r²SCAN run on intermetallic Rh₃Ni₂Pt₂ (Cmcm, #63) (remark: doubtful) finished: energy of mixing from Rh3Ni4 and Rh3Pt4 in the I4/mmm structure = -52.71 meV/atom